First-principles data

Si2GeO6 (space group C2) by SCAN => calculated bandgap 5.16 eV
In2GaP3 (space group I-4m2) by rVV10 => electron band mass 0.06 m_e
rhombohedral Sr2SiCO6 (space group No. 155), on the lattice of Ca2SiCO6 by PBE => average nearest-neighbor distance 1.617 Å, mean bond length between the Sr site and its 6 nearest neighbours 2.405 Å
orthorhombic TiGeSi (space group No. 22), +0.5% biaxial strain in the (001) plane by PBEsol => distance from silicon to the furthest atom in its first coordination sphere 2.826 Å, out-of-plane strain ε_⊥ for the (001) orientation -0.179 %